Computed values

delafossite AuAlO2 (R-3m), at 3 GPa / r2SCAN meta-GGA (remark: doubtful) / average DOS within approximately ±0.2 eV of the Fermi level: 0.026 states/eV per atom
HfWV2O8 (Pmmm) / MACE-MPA-0 (machine-learned potential) / volume per atom: 12 A^3/atom
YScIn2N4 (I4/mmm), strained +1.5% in shear between [001] and [100] / DFT (PBE) / strain energy: 1.068 meV atom⁻¹ / stress in shear: 1.729 GPa
ordered Hf0.2Zr0.8O2 (R-3m) / r²SCAN+D3(BJ)-ATM / directional harmonic mean hole mass ⟨1/m_h*⟩⁻¹: 0.718 mₑ